First-principles data

Formula	Case	Method	Remark	Result
clean (110) surface of molybdenum	surface Mo atom (bonded to 10 Mo, and to C of the adsorbate; 0.1 Å above the adsorbate-free surface's top heavy atom; one of 2 alike) beside intact adsorbed C2H4, coverage 0.89 × 10¹⁴ cm⁻²	PBEsol ΔSCF on r²SCAN+rVV10 geometries	at best metastable, as a reacted form is lower	core-level Mo 3d5/2 binding energy (from the Fermi level, calibrated to one measured line) 227.77 eV; core-level Mo 3d5/2 binding-energy shift (relative to the substrate's own line) -0.13 eV
diamond-cubic Ge	O substitutional (OGe), defect charge -1, 1 unpaired spin, O shifted off its lattice site, akin to an interstitial-vacancy complex, no phonon scattering by electrons or holes	PBEsol (partly with r²SCAN force constants) + T-matrix and Boltzmann transport	the same calculation in r2SCAN missed its lab check on dopants that give free carriers; leaves out scattering by the defect's spin or reorientation; from a small supercell, whose images affect the defect strongly; the host's gap nearly or wholly closes in this functional; rough, as an atom is too loosely held to be harmonic; the force constants are rough; sensitive to a small gap between the defect's levels	threshold defect concentration (lowering the lattice thermal conductivity at 300 K by 10%) 2.3e+18 cm⁻³; threshold defect concentration (lowering the lattice thermal conductivity at 300 K by 50%) 4.1e+19 cm⁻³
low-density a-InGaZnO<sub>4</sub> (ρ = 5.53 g/cm³)	Zn atom (neighbours O at 1.90, 1.94, 2.03 and 2.09 Å; nearest metal In at 2.92 Å; 4.38 Å from the defect) at an O vacancy holding one H (charge 0; as H on metal; the missing O was bonded to 2 In, 1 Ga and 1 Zn; nearest metals Zn at 1.6 Å, In at 2.1 Å, In at 2.7 Å, Ga at 3.2 Å and Zn at 3.5 Å)	r²SCAN	not checked against measurements; a learned potential made the glass; the isotropic part lacks core polarization; this form is never the stable one in HSE06	isotropic ⁶⁷Zn hyperfine coupling 6.8 MHz; principal ⁶⁷Zn hyperfine value (smallest in size) 6.3 MHz; principal ⁶⁷Zn hyperfine value (middle in size) 6.3 MHz; principal ⁶⁷Zn hyperfine value (largest in size) 7.8 MHz
bond scission of adsorbed RuO<sub>3</sub>(OH) that gives RuO<sub>4</sub>* and H* on ruthenium (0001)	-	optB88-vdW//rev-vdW-DF2	this method puts whole depositions too far uphill	reaction energy (each species adsorbed separately) 0.12 eV
Cu2O(100) with 5.6 bridging OH per nm² (a model of copper's native oxide)	WCl5 adsorbed, 1.43 nm² cell	transition-state theory on r²SCAN+rVV10	not checked against measurements; a lower, reacted state exists; an electron probably moves on adsorption; includes a rearrangement of the surface	Arrhenius activation energy of molecular desorption (250 °C) 2.23 eV; log10 of the prefactor of molecular desorption in s⁻¹ (250 °C) 17.6; log10 of the rate constant of molecular desorption in s⁻¹ (150 °C) -9.0; log10 of the rate constant of molecular desorption in s⁻¹ (250 °C) -3.9; log10 of the rate constant of molecular desorption in s⁻¹ (350 °C) -0.4; log10 of the rate constant of molecular desorption in s⁻¹ (450 °C) 2.0
bare cobalt(0001)	tricarbonyl(trimethylenemethane)ruthenium adsorbed on a full inhibitor layer of 3-hexyne (bound by hexyne → C6H9* + ½ H2; 3.4 per nm²), less one molecule per cell,, in-plane cell area 1.47 nm²	transition-state theory on r²SCAN+rVV10	not checked against measurements; the reference layer relaxed to a lower form; with estimated vibrations	Arrhenius activation energy of molecular desorption (250 °C) 0.97 eV; log10 of the prefactor of molecular desorption in s⁻¹ (250 °C) 18.4; log10 of the rate constant of molecular desorption in s⁻¹ (150 °C) 6.8; log10 of the rate constant of molecular desorption in s⁻¹ (250 °C) 9.0; log10 of the rate constant of molecular desorption in s⁻¹ (350 °C) 10.5
α-cristobalite SiO<sub>2</sub>(101) slab with single (Q3) silanols at a coverage of 4.9 nm⁻²	adsorbed product of the step O-SiMe2(NMe2)* + H2O → O-SiMe(NMe2)(OH)* + CH4 (earlier: SiMe2(NMe2)2 binds at O-H and loses NMe2 as HNMe2), coverage 0.61 × 10¹⁴ cm⁻²	r²SCAN on r²SCAN+rVV10 geometries	the product may have lower forms	shift of the vacuum level by the adsorbate (relative to the adsorbate-free surface) -0.40 eV
a free-standing (010) film of 5 cation layers cut from non-polar orthorhombic (Pbcn) ZrO2	indexed on a 5.0 × 5.6 × 5.2 Å cell, bare	r²SCAN+rVV10	not checked against measurements; the Pbcn crystal isn't quite a minimum; it may have no barrier to the lower form; only metastable	surface stress along the cell's 5.03 Å edge (positive if tensile) -0.13 N/m; surface stress perpendicular to the cell's 5.03 Å edge (positive if tensile) -5.69 N/m; magnitude of the shear surface stress along the cell's 5.03 Å edge 1.55 N/m
Hf<sub>0.5</sub>Zr<sub>0.5</sub>O<sub>2</sub>:(Sc,Ta) in the polar Pca2₁ phase, on 12.5% and 12.5% of cation sites respectively	fully relaxed Hf<sub>12</sub>Zr<sub>12</sub>Sc<sub>4</sub>Ta<sub>4</sub>O<sub>64</sub> supercell, one special quasi-random structure	r²SCAN+rVV10	-	volume per cation site 33.02 Å³; mean polar displacement of the anions from their fluorite sites 0.286 Å
an adlayer of atomic Al on Al/Ru-terminated RuAl(110)	1.01 nm² cell	rev-vdW-DF2	not checked against measurements	mean formation energy per adsorbate (11.8 per nm², against Al(s)) -0.76 eV; mean formation energy per adsorbate (15.8 per nm², against Al(s)) -0.59 eV
gas-phase dissociative electron attachment e⁻ + PH2(OMe) → PH2⁻ + OCH3	-	r²SCAN-D4//ωB97X-D3(BJ)	not checked against measurements	thermochemical threshold energy at 0 K 1.93 eV
In-Ga-Zn oxide (amorphous, 2:1:1 metal atomic ratio)	In atom (bonded to 5 O; 3.32 Å from the defect) at an O vacancy (charge +2; the missing O was bonded to 1 In and 2 Ga; nearest metals In at 2.1 Å, Ga at 2.6 Å, Ga at 2.7 Å, Zn at 3.2 Å and In at 3.3 Å)	HSE06 on r²SCAN geometries	such values missed their lab check, which had only other elements; a learned potential made the glass	quadrupole coupling C_Q of ¹¹⁵In 218 MHz
gas-phase reaction BCl2(NEt2) → BCl2(NHEt) + C2H4	-	PBE0-D3(BJ)	-	magnitude of the transition state's imaginary frequency 2064 cm-1; C-H distance in the transition state (breaking bond) 1.343 Å; N-C distance in the transition state (breaking bond) 2.111 Å; N-H distance in the transition state (forming bond) 1.444 Å
a single Mo adatom on monolayer h-BN	-	rev-vdW-DF2	the same calculation in r2SCAN+rVV10 missed its lab check on barriers	hopping diffusion barrier in the easiest direction 0.001 eV
cleavage of the Si–N bond of the silicon nitride cluster model Si(OH)<sub>3</sub>-NH<sub>2</sub> by H<sub>2</sub>SO<sub>4</sub> in aqueous solution	3 extra explicit H2O, [preassociated etchant] = 1 M, associative mechanism	LC-ωPBE-D3(BJ)/SMD//B3LYP-D4	this method missed its lab check; in ωB97M-V/SMD it lies below a neighboring minimum, so is no barrier from that side	Gibbs energy of the first transition state relative to the separated reactants (Si-O forms and H transfer, 25 °C) -19.4 kJ/mol
abstraction MoO<sub>2</sub>Br<sub>2</sub>(g) + CH<sub>3</sub>(g) → MoO<sub>2</sub>Br(g) + CH<sub>3</sub>Br(g)	-	PW6B95-D3(BJ)//ωB97X-D3(BJ)	the same calculation in ωB97M-V missed its lab check on activation energies; the saddle lies below the separated products	activation enthalpy at 298 K (from separated reactants, doublet path) 28.4 kJ/mol